{"formula": "HgO (mercury(II) oxide)", "sg": "P3_221, No. 154", "xc": "r2SCAN+rVV10", "mean Bader basin volume (Hg) [Å³]": 19.8, "mean Bader basin volume (O) [Å³]": 12.2}
{"formula": "Sr2MnNbO6", "sg": "C2/m", "xc": "r2SCAN+U", "mean Bader basin volume (Sr) [Å³]": 15.9, "mean Bader basin volume (Mn) [Å³]": 7.7, "mean Bader basin volume (Nb) [Å³]": 8.7, "mean Bader basin volume (O) [Å³]": 12.9}
{"formula": "MnCu3Zn4", "sg": "Pmma", "xc": "r²SCAN", "mean Bader basin volume (Mn) [Å³]": 12.2, "mean Bader basin volume (Cu) [Å³]": 13.0, "mean Bader basin volume (Zn) [Å³]": 12.9}
{"formula": "Fe5Ga2B2", "sg": "Cmce", "xc": "r²SCAN", "mean Bader basin volume (Fe) [Å³]": 10.5, "mean Bader basin volume (Ga) [Å³]": 14.7, "mean Bader basin volume (B) [Å³]": 7.9}
{"formula": "DyCrO4 (dysprosium chromate)", "sg": "I4_122, No. 98", "xc": "r2SCAN+U", "mean Bader basin volume (Dy) [Å³]": 12.8, "mean Bader basin volume (Cr) [Å³]": 7.6, "mean Bader basin volume (O) [Å³]": 14.6}
{"formula": "Sc4GeC2As", "sg": "P-6m2", "xc": "r²SCAN", "mean Bader basin volume (Sc) [Å³]": 10.3, "mean Bader basin volume (Ge) [Å³]": 28.9, "mean Bader basin volume (C) [Å³]": 17.6, "mean Bader basin volume (As) [Å³]": 26.5}
{"formula": "FrLiSO3·2H2O", "sg": "Cm, No. 8", "xc": "r²SCAN", "mean Bader basin volume (Fr) [Å³]": 41.2, "mean Bader basin volume (Li) [Å³]": 3.1, "mean Bader basin volume (H) [Å³]": 1.8, "mean Bader basin volume (S) [Å³]": 13.3, "mean Bader basin volume (O) [Å³]": 18.2}
{"formula": "Rh3PtZn4", "sg": "P4/mmm, No. 123", "xc": "r²SCAN", "mean Bader basin volume (Rh) [Å³]": 16.1, "mean Bader basin volume (Pt) [Å³]": 18.2, "mean Bader basin volume (Zn) [Å³]": 10.3}
{"formula": "SrGe3", "sg": "I4/mmm, No. 139", "xc": "r²SCAN", "mean Bader basin volume (Sr) [Å³]": 19.6, "mean Bader basin volume (Ge) [Å³]": 23.9}
{"formula": "NaAcTc2O8", "sg": "I-4, No. 82", "xc": "r²SCAN", "mean Bader basin volume (Na) [Å³]": 8.9, "mean Bader basin volume (Ac) [Å³]": 20.7, "mean Bader basin volume (Tc) [Å³]": 11.0, "mean Bader basin volume (O) [Å³]": 15.4}
{"formula": "Y3Pt4Ga2", "sg": "C2/m", "xc": "r²SCAN", "mean Bader basin volume (Y) [Å³]": 15.5, "mean Bader basin volume (Pt) [Å³]": 26.1, "mean Bader basin volume (Ga) [Å³]": 16.1}
{"formula": "CoRhPd4", "sg": "C2/m, No. 12", "xc": "r²SCAN", "mean Bader basin volume (Co) [Å³]": 11.3, "mean Bader basin volume (Rh) [Å³]": 14.7, "mean Bader basin volume (Pd) [Å³]": 15.0}
{"formula": "LaRh4B4", "sg": "P4_2/n, No. 86", "xc": "r²SCAN", "mean Bader basin volume (La) [Å³]": 19.6, "mean Bader basin volume (Rh) [Å³]": 15.7, "mean Bader basin volume (B) [Å³]": 8.2}
{"formula": "SrMnAs2", "sg": "P4/nmm, No. 129", "xc": "r²SCAN", "mean Bader basin volume (Sr) [Å³]": 19.3, "mean Bader basin volume (Mn) [Å³]": 13.8, "mean Bader basin volume (As) [Å³]": 29.8}
{"formula": "BaCaAgBi", "sg": "F-43m, No. 216", "xc": "r2SCAN+rVV10", "mean Bader basin volume (Ba) [Å³]": 27.7, "mean Bader basin volume (Ca) [Å³]": 16.9, "mean Bader basin volume (Ag) [Å³]": 35.5, "mean Bader basin volume (Bi) [Å³]": 48.1}
{"formula": "Bi3AlS6", "sg": "Cmc2_1, No. 36", "xc": "r2SCAN+rVV10", "mean Bader basin volume (Bi) [Å³]": 21.8, "mean Bader basin volume (Al) [Å³]": 5.4, "mean Bader basin volume (S) [Å³]": 28.8}